Simulation summary

With B3LYP-D4/C-PCM with no outer waters, we obtain for [Sn(C3H2O4)2]²⁻ dissolved in water (seesaw, singlet, ligand bound by 4 carboxyl O; ligand, in any protonation state: malonate) a zero-point energy of 282.0 kJ/mol and a coordination number of Sn of 4.
With B3LYP-D4/C-PCM with no outer waters, we obtain for [Al(C3H2O4)3]³⁻ dissolved in water (octahedral, singlet, ligand bound by 6 carboxyl O; ligand, in any protonation state: malonate) a zero-point energy of 436.2 kJ/mol and a coordination number of Al of 6.